Simulation summary

| Formula | Symmetry | System | Functional | Remark | Result |
|---|---|---|---|---|---|
| tetragonal (P42/nmc) phase of ZrO$_{2}$ with cation-site Nb on 6.25% of cation sites and anion-site N on 3.12% of anion sites | - | unstressed, disorder represented by a single Zr$_{30}$Nb$_{2}$O$_{62}$N$_{2}$ quasirandom cell | r2SCAN+rVV10 | - | mean bond length of N 2.020 Å |
| Ni-Al compound Ni$_{2}$Al$_{3}$ | No. 164 | calcium substitutional on nickel, chemical potentials bounded by the elemental phases or spontaneous vacancy formation, competing compounds not considered | optB86b-vdW on r2SCAN geometries | not checked against measurements | solution energy (Ni-rich, Ca from bulk Ca) 4.42 eV; solution energy (Al-rich, Ca from bulk Ca) 2.88 eV |
| reaction 3 MoF6(g) + 7 SiH3CH3(g) → Mo3Si(s) + 6 SiF3CH3(g) + 21/2 H2(g) + CH3(g) | - | - | r2SCAN+rVV10//rev-vdW-DF2 | this method missed its lab check, putting depositions too far uphill | electronic reaction energy -21.10 eV; reaction free energy with each gas at 1 bar (200 °C) -25.36 eV; reaction free energy with each gas at 1 bar (300 °C) -26.17 eV; reaction free energy with each gas at 1 bar (400 °C) -26.99 eV |
| first transition state in the aqueous cleavage of the Ge-O bond of Ge(GeH3)(OH)2-OGeH3 (a cluster model of germanium's native oxide) by HF with H3O⁺ | - | 3 further explicit waters, etchant at 1 mol/L, its parts already together, associative path; at this point: Ge-F forms and H transfer | B3LYP-D4/C-PCM | - | Ge-O distance (bond to the leaving group) 1.882 Å; magnitude of the imaginary frequency 59 cm-1; Ge-F distance (forming bond) 2.667 Å; angle between the forming bond and the bond to the leaving group 168 degrees |
| InGaAs$_{2}$ (indium gallium arsenide) | - | recoil event initiated on the gallium sublattice, CuAu-ordered ZB, knock-on atom with 4 As neighbours, 144-atom box at 0 K, near-[111] recoil (≈3° off), 5° off the nearest bond, undeflected path passing 0.2 Å from the As atom 2.5 Å ahead, single 13.1 eV recoil run | r2SCAN molecular dynamics | - | kinetic energy of the struck atom (at 6.78 fs) 12.01 eV; kinetic energy of the struck atom (at 8.73 fs) 11.08 eV; kinetic energy of the struck atom (at 12.93 fs) 7.74 eV; kinetic energy of the struck atom (at 18.32 fs) 2.48 eV; kinetic energy of the struck atom (at 27.07 fs) 0.18 eV; kinetic energy of the struck atom (at 38.35 fs) 0.50 eV |
| CoSi$_{2}$ (cobalt silicide) | No. 225 | lanthanum diffusion by exchange with a vacancy, substitutional on the Si site, paired with V_Si | RPBE on r2SCAN geometries | not checked against measurements; a structure wasn't relaxed in its final electronic state; the host rearranges differently round the pair and the lone vacancy | solute-vacancy binding energy (positive if they attract) 3.80 eV |
| amorphous In-Ga-Zn oxide (In:Ga:Zn = 3:1:2) | - | In atom (bonded to 6 O; 2.79 Å from the defect) at interstitial H (charge +1; as a hydroxyl; nearest metals Zn at 2.4 Å, In at 2.5 Å, Zn at 2.7 Å, In at 2.8 Å and Ga at 2.8 Å) | r2SCAN meta-GGA | not checked against measurements; a learned potential made the glass; without the cell's charged background, about 0.2 eV higher per unit of positive charge; with the core hole its sign may differ | initial-state In 1s binding-energy shift (relative to its element's mean in the defect-free film) -0.13 eV; initial-state In 1s binding-energy shift (relative to the same atom without the defect) 0.36 eV |
| six-coordinated surface site of GaF$_{3}$(01$\bar{1}$2) | - | reaction Ga(acac)* + F* + Sn(acac)2(g) → Ga(acac)2* + SnF(acac)(g) at a top Ga atom (originally bonded to 6 F), 2.01 nm² supercell | ωB97M-V//r2SCAN+rVV10 | not checked against measurements; a state may be metastable | reaction energy of the ligand's uptake -0.72 eV |
| anatase TiO$_{2}$ | No. 141 | nickel substitutional on titanium, charge +2, spin 1, about C2 symmetry, nucleus: Ti with 6 O at 1.81 to 2.16 Å, 2.16 Å from the atom with the most spin, mean of 2 alike | r2SCAN on HSE06 geometries | not checked against measurements; a lower, rearranged state exists | quadrupole coupling eQVzz/h of ⁴⁷Ti 30.3 MHz |
| o-Hf$_{0.5}$Zr$_{0.5}$O$_{2}$(100) on a-SiO$_{2}$ | - | O atom (bonded to 1 H at 0.98 Å, 1 Si at 1.64 Å and 1 Hf at 2.30 Å; bonded to the added H; 0.7 Å into the amorphous SiO2 from the interface) at an O vacancy with added H (charge +3; 1.4 Å into the amorphous SiO2 from the interface) in a stack | HSE06 ΔSCF | atoms' shifts narrowly missed their lab check; one small model of the interface; the alloy is an ordered stand-in; includes a wider rearrangement of the stack; atoms move off their sites; the passivant doesn't stay bonded at the defect | core-level O 1s binding-energy shift (relative to the same atom without the defect) 3.52 eV |
| amorphous mixed oxide of indium, gallium and zinc in the atomic proportions 1:4:1 | - | O atom (bonded to 1 In and 2 Ga; 3.27 Å from the defect) at an O vacancy (charge +2; the missing O was bonded to 3 Ga; nearest metals Ga at 2.4 Å, Ga at 2.7 Å, Ga at 2.9 Å, Ga at 3.3 Å and Ga at 3.5 Å) | r2SCAN meta-GGA | not checked against measurements; a learned potential made the glass; without the cell's charged background, about 0.2 eV higher per unit of positive charge; with the core hole its sign may differ | initial-state O 1s binding-energy shift (relative to its element's mean in the defect-free film) 0.12 eV; initial-state O 1s binding-energy shift (relative to the same atom without the defect) 0.17 eV |
| polar orthorhombic (Pca21) HfO2 with La on 6.25% of the cation sites and compensating vacancies on 1.56% of the O sites | - | (111) film at +3% biaxial strain, one quasi-random Hf30La2O63 cell | HSE06 on r2SCAN+rVV10 geometries | not checked against measurements | calculated band gap (counting any defect levels) 5.14 eV |
| vapor-phase conversion of ReF$_{6}$ and Al(C$_{2}$H$_{5}$)$_{3}$ into Re(C$_{2}$H$_{5}$)F$_{5}$ and Al(C$_{2}$H$_{5}$)$_{2}$F by exchange of ligands | - | - | transition-state theory with Eckart tunneling on r2SCAN-D4//ωB97X-D3(BJ) | not checked against measurements; strong spin-orbit coupling is left out | log10 of the rate constant in cm³ molecule⁻¹ s⁻¹ (100 °C, high-pressure limit) -14.2; log10 of the rate constant in cm³ molecule⁻¹ s⁻¹ (200 °C, high-pressure limit) -14.5; log10 of the rate constant in cm³ molecule⁻¹ s⁻¹ (300 °C, high-pressure limit) -14.7; log10 of the rate constant in cm³ molecule⁻¹ s⁻¹ (400 °C, high-pressure limit) -14.8 |
| AlN (aluminum nitride) | - | vacancy-zirconium pair (V$_{\mathrm{N}}$–Zr$_{\mathrm{Al}}$), charge -1, spin 1/2, about Cs symmetry, nucleus: Zr with 4 N at 2.12 to 2.86 Å, part of the defect and with the most spin | HSE06 hybrid DFT | - | net spin on the atom (in its Voronoi cell) 0.355 electrons; net s spin on the atom (in its PAW sphere) 0.025 electrons; net p spin on the atom (in its PAW sphere) 0.018 electrons; net d spin on the atom (in its PAW sphere) 0.162 electrons; net f spin on the atom (in its PAW sphere) 0.001 electrons |
| bare rutile SnO$_{2}$(110) | - | ordered monolayer of the sulfonic acid C4H10O3S (R-SO3H → RSO3* + H*, R = butyl, H* on a surface anion), 3.11 molecules per square nanometre, with 2 in the computational cell | rev-vdW-DF2 | sensitive to the slab's thickness | number of gauche bonds in the tails 0 per cell; mean number of bonds to the surface 1.5 per molecule; mean bond length from the molecule's O to the surface's Sn 2.17 Å |
| the aqueous cleavage of the Ti-O bond of Ti(OSiH3)2(OH)-OSiH3 (a cluster model of a silicate of Ti) by F⁻ | - | 3 further explicit waters, etchant at 1 mol/L, a path on which the metal first binds the new group | PBE0-D3(BJ)/SMD//B3LYP-D4 | this method missed its lab check; the metal has fewer neighbors than in many solids, so may react far more easily than its film; the metal may hold too few waters; ωB97M-V's barriers on metals are below measured ones; forms with a further bridge, which can be much lower, were left out | Gibbs energy barrier at 25 °C (largest rise from the reactants or any minimum reached first) 32.1 kJ/mol; log10 of the Eyring rate per bond in s⁻¹ (25 °C, 1 mol/L of etchant) 7.2 |
| reaction of H$_{3}$PO$_{4}$ with Ga(OH)$_{2}$(H$_{2}$O)–PH$_{2}$ (model compound for GaP) that cleaves the Ga–P linkage in aqueous solution | - | 1 M etchant, 2 more waters treated explicitly, bond from the metal to the incoming group forms first | r2SCAN-D4/SMD//B3LYP-D4 | this method missed its lab check; the metal has fewer neighbors than in many solids, so may react far more easily than its film; the metal may hold too few waters; ωB97M-V's barriers on metals are below measured ones | Gibbs energy barrier at 25 °C (largest rise from the reactants or any minimum reached first) 49.6 kJ/mol; log10 of the Eyring rate per bond in s⁻¹ (25 °C, 1 mol/L of etchant) 4.1 |
| Co(0001) (clean surface) | - | C atom (bonded to N and 2 C) of intact adsorbed benzotriazole, at a coverage of 1.19/nm² | r2SCAN+rVV10 | - | bond length C-N 1.36 Å; shortest bond length C-C 1.41 Å; longest bond length C-C 1.42 Å; height above the adsorbate-free surface's top heavy atom 2.3 Å |
| Ni3Si | Pm-3m | dissolved Ag, rich limits set by the pure elements or spontaneous vacancies, ignoring other compounds | optB86b-vdW on r2SCAN geometries | the same calculation in r2SCAN missed its lab check; this route is in doubt | equilibrium activation energy of diffusion by Ni vacancies, from its most stable site (Ni-rich) 2.69 eV; equilibrium activation energy of diffusion by Ni vacancies, from its most stable site (Si-rich) 1.77 eV |
| reaction AlH3(N(CH3)3)* → AlH2(N(CH3)3)* + H* on Ir(111) precovered with 2.5 Me-amd per nm² | - | 1.61 nm² cell, Me-amd: N,N'-dimethylacetamidinate | harmonic transition-state theory on optB88-vdW//rev-vdW-DF2 | the same calculation in rev-vdW-DF2 missed its lab check on clean surfaces' barriers; it may split as it lands; may be too fast, as any rise to the separated fragments isn't counted | log10 of the forward rate constant in s⁻¹ (200 °C) 10.0; log10 of the forward rate constant in s⁻¹ (300 °C) 10.7; log10 of the forward rate constant in s⁻¹ (400 °C) 11.1 |
| reaction Al(N(CH$_{3}$)$_{2}$)F$_{2}$* → AlF$_{2}$* + N(CH$_{3}$)$_{2}$* on Al-terminated D023-ZrAl$_{3}$(110) | - | - | RPBE//rev-vdW-DF2 | - | activation barrier from the adsorbed reactant 0.73 eV; energy of the transition state relative to the gas-phase reactant -0.94 eV |
| glassy As$_{2}$Se$_{3}$ | - | one H2 molecule, transition state at a single cell's bottleneck: centre to nearest atom of the empty glass 2.2 Å, shortest guest–glass separation H···Se 2.59 Å | r2SCAN+rVV10 | a learned potential made the glass; a lower path may be missing | Bader charge of the molecule -0.04 e; bond length in the molecule 0.748 Å; largest displacement of an atom of the glass 0.75 Å; strain energy of the glass 0.29 eV |
| MgO (magnesium oxide) | - | vacancy-scandium pair (V$_{\mathrm{O}}$–Sc$_{\mathrm{Mg}}$), charge 0, spin 1/2, about C2v symmetry, nucleus: Mg with 5 O at 2.07 to 2.14 Å, 2.93 Å from the atom with the most spin, mean of 2 alike | DD-PBE0 on HSE06 geometries | - | quadrupole coupling eQVzz/h of ²⁵Mg -3.33 MHz; net spin on the atom (in its Voronoi cell) 0.076 electrons |
| Cl-covered Ge(001)-2×1 | - | reaction BH3(g) + Cl* → BH2* + HCl(g) (exchange with a surface group; the two bonds swap partners) at a surface Sn atom next to Ge, 2.56 nm² cell | r2SCAN+rVV10 | not checked against measurements; the saddle covers only part of the step | activation barrier (from the adsorbed state) 0.79 eV; transition-state energy (relative to the separated reactants) 0.19 eV; overall barrier (largest rise from any state to a later one, desorption included) 0.84 eV |
| amorphous gallium zinc oxide with an atomic Ga:Zn ratio of 1:1 | - | Ga atom (bonded to 5 O; to 4 O without the defect; 3.88 Å from the defect) at interstitial H (charge -1; as H on metal; nearest metals Ga at 1.5 Å, Zn at 2.1 Å, Ga at 2.7 Å, Zn at 2.9 Å and Ga at 3.1 Å) | r2SCAN meta-GGA | such values missed their lab check; a learned potential made the glass; usually not the lowest form at this charge; includes a lasting rearrangement of the glass | quadrupole coupling C_Q of ⁷¹Ga -11.8 MHz; field-gradient asymmetry η 0.60 |
| a regular Si-Si bond near the interface of SiO2 on relaxed Si0.25Ge0.75(001) | - | 0.7 Å into the Si0.25Ge0.75 from interface 2, total charge 0, reaction: Si-Si + NH3 → Si-NH2 + H-Si | HSE06 + transition-state theory with a kT/h prefactor | one path at one site in one model; an end point may not be fully relaxed; more than one step, with one saddle converged; not checked against measurements | log10 of the zero-point-corrected reverse rate per second (at 125 °C) -13.3; log10 of the zero-point-corrected reverse rate per second (at 400 °C) -2.4 |
| hydroxylated α-Al2O3(0001), with 15.3 bridging OH per nm² | - | etch step *Al + *OH + HF(g) + HF(g) → *Al-F + HF(g) + H2O(g) (HF turning OH into H2O, with a second HF as the proton's relay), 1.37 nm² cell | r2SCAN+rVV10 | not checked against measurements; a barrierless path may exist; a higher saddle may lie on the way; a lower path may exist; a surface atom is also pulled from its site; the saddle covers only a later part of the step; the saddle covers only part of the step | reverse barrier (from the adsorbed products) 0.56 eV |
| BN | No. 194 | layered hexagonal structure, (0001)[2$\bar{1}$$\bar{1}$0] shear, other stresses relaxed | r2SCAN+rVV10 | - | shear modulus (at small strain) 6.2 GPa |
| bare W(110) | - | reaction MoO2Cl2 → MoOCl2* + O* (dissociative adsorption), 1.13 nm² cell | r2SCAN+rVV10 | - | zero-point correction to the adsorption energy before reaction 0.00 eV |
| S-covered Ge(100) at 6.3 S atoms/nm², starting from the clean p(2×2) buckled-dimer surface | - | removal of one surface atom as GeS(g), 1.28 nm² supercell | HSE06//r2SCAN+rVV10 | not checked against measurements; a rebuilt layer, which a real surface needn't reach; an upper bound | removal energy (at the easiest site found, with any ligands taken from the surface) 2.14 eV |
| (0001) LaF$_{3}$ | - | ligand transfer F* + SOCl2 → Cl* + SOFCl, which hands Cl to a top La atom (originally bonded to 9 F), 1.33 nm² supercell | rev-vdW-DF2//r2SCAN+rVV10 | r2SCAN+rVV10 missed its lab check on barriers; a lower path may exist | activation barrier (from the adsorbed state) 1.54 eV; transition-state energy (relative to the separated reactants) 0.93 eV; reverse barrier (from the adsorbed products) 1.40 eV; overall barrier (largest rise from any state to a later one, desorption included) 1.54 eV |
| α-AlF$_{3}$(01$\bar{1}$2) with one extra AlF$_{3}$ formula unit | - | ligand transfer F* + SiI(CH3)3 → I* + SiF(CH3)3, which hands I to the added Al atom (originally bonded to 5 F), 1.92 nm² supercell | r2SCAN+rVV10 | the product has a lower form | zero-point correction to the reaction energy (from the separated reactants to the separated products) -0.02 eV |